[PBE] NiAl5 in C2/m, no. 12, -1.5% strain applied along the [100] axis: distance from aluminum to the furthest atom in its first coordination sphere = 2.969 angstrom, avg. transverse strain εT = 0.593 %
[PBEsol] AgAlAs2P2 in C2, no. 5, 1.5 GPa: distance from aluminum to the furthest atom in its first coordination sphere = 2.523 angstrom, relative change in volume ΔV/V0 = -2.558 %
[r2SCAN] In4AlP2Sb3 in Imm2, no. 44, +1% (001) biaxial strain: distance from aluminum to the furthest atom in its first coordination sphere = 2.674 angstrom, strain component in the direction normal to (001) = -1.099 %
[PBE] In3AlSb3As in Pmmm: distance from aluminum to the furthest atom in its first coordination sphere = 2.941 angstrom
[PBE] NaLiAl2O4 in Pc, no. 7, -1% (100) biaxial strain: distance from aluminum to the furthest atom in its first coordination sphere = 1.801 angstrom, strain component in the direction normal to (100) = 0.627 %
[r2SCAN] CoNiAl2 in P21, no. 4, 6 GPa: distance from aluminum to the furthest atom in its first coordination sphere = 2.841 angstrom, relative change in volume ΔV/V0 = -3.156 %
[PBEsol] GaAlO3 in Cm, +2.25% biaxial strain in the (001) plane: distance from aluminum to the furthest atom in its first coordination sphere = 2.037 angstrom, strain component in the direction normal to (001) = -1.212 %
[r2SCAN] BaZrAl8 in C2/m, no. 12, +2.4% strain applied along the [010] axis: distance from aluminum to the furthest atom in its first coordination sphere = 3.294 angstrom, avg. transverse strain εT = -0.729 %
[PBEsol] AlNbO4 (aluminium niobate) in Pnc2, no. 30: distance from aluminum to the furthest atom in its first coordination sphere = 2.002 angstrom
[PBE+D3(BJ)] AlB3N4 in Pmm2, at 8 GPa: distance from aluminum to the furthest atom in its first coordination sphere = 1.687 angstrom, relative change in volume ΔV/V0 = -13.12 %
[PBE] YAl3N4 in Cmmm, no. 65, +1.5% (001) biaxial strain: distance from aluminum to the furthest atom in its first coordination sphere = 2.188 angstrom, strain component in the direction normal to (001) = -0.659 %
[PBE] GaAl3PSbAs2 in Amm2, no. 38, +1.2% (001) biaxial strain: distance from aluminum to the furthest atom in its first coordination sphere = 2.637 angstrom, strain component in the direction normal to (001) = -1.127 %
[r²SCAN+D3(BJ)] AlNbAs2Cl2 in P2/m, no. 10, 2 GPa: distance from aluminum to the furthest atom in its first coordination sphere = 2.577 angstrom, relative change in volume ΔV/V0 = -5.083 %
[PBEsol] Ti3Co2Al2 in C2/m, no. 12, -1.5% (001) biaxial strain: distance from aluminum to the furthest atom in its first coordination sphere = 3.113 angstrom, strain component in the direction normal to (001) = 2.006 %
[r2SCAN] AlCu in P-1, no. 2, +1% strain applied along the [001] axis: distance from aluminum to the furthest atom in its first coordination sphere = 3.043 angstrom, avg. transverse strain εT = -0.245 %
[r2SCAN] ScAlO3 in C2/c, at 8 GPa: distance from aluminum to the furthest atom in its first coordination sphere = 1.864 angstrom, relative change in volume ΔV/V0 = -3.483 %